Calculated properties

## ZrZnK$_{2}$O$_{4}$ in F$\bar{4}$3m, no. 216, at 1.5 GPa
DFT (PBE) results
calculated E$_{g}$: 1.81 eV

## Mg3ZnO4 in Pmm2
HSE06@PBE results
calculated E$_{g}$: 3.66 eV